Computed values

Within HISS, an As-on-O substitution (As(O)) in monoclinic HfO2 (O site with Hf coordination number 3 and average bond distance 2.08 Å, supercell moment 0 μB for charge +1, 1 μB for charge 0) (remark: it has rearranged away from the named sites; one charge is never the lowest (negative U)) is found to have a generalized coordinate change ΔQ, charge states +1/0 of 5.28 amu^½ Å and a largest shift in atomic position between the relaxed +1 and 0 charge states of 0.49 Å.